DFT results

Crystal	Case	Theory	Remark	¹¹⁵In nuclear quadrupole coupling constant (C_Q) [MHz]
amorphous InGaZnO4 of low density (5.53 g/cm³)	In atom (bonded to 6 O; 3.85 Å from the defect) at an O vacancy holding one H (charge -1; as H on metal; the missing O was bonded to 1 In and 2 Ga; nearest metals Ga at 1.6 Å, In at 2.3 Å, Ga at 2.6 Å, Zn at 3.5 Å and Ga at 3.5 Å)	LAK on r2SCAN geometries	such values missed their lab check, which had only other elements; a learned potential made the glass; metals trap two of the electrons, and in HSE06 such forms are almost never as stable as charge +1; includes a lasting rearrangement of the glass	-82